the reaction (CH3)3CN* → CH3C(CH2)(CH3)N* + H* on Si-terminated tetragonal MoSi2(112)
functional: harmonic transition-state theory on r2SCAN+rVV10//rev-vdW-DF2
remark: the same calculation in rev-vdW-DF2 missed its lab check on barriers; the surface itself rearranges
log10 of the reverse rate constant in s⁻¹ at 300 °C, per site at unit coverages: -6.5

surface reaction hfac(ads) + N₂H₄(ads) → Hhfac(ads) + NH₂NH(ads) on Rh(111), Hhfac: hexafluoroacetylacetone (enol), hfac: hexafluoroacetylacetonate
functional: harmonic transition-state theory on r2SCAN+rVV10//rev-vdW-DF2
remark: the same calculation in rev-vdW-DF2 missed its lab check on barriers; the saddle has no imaginary mode on a rigid slab; the slab's lower magnetic state isn't used
log10 of the reverse rate constant in s⁻¹ at 300 °C, per site at unit coverages: 10.4